Calculated properties

crystal	case	functional	remark	transition level above valence band of amorphous ZrO2 (0/-2) [eV]
interstitial O near the a-ZrO2/a-Al2O3 interface	distance to interface 1 = 5.3 Å, in a-ZrO2, CN(Zr) = 3 at q = +2, CN(Zr) = 3 at q = -2	HISS	one site in one model; not converged with the cell's size; its depth differs with its charge; the same calculation in HSE06 missed its lab check	2.61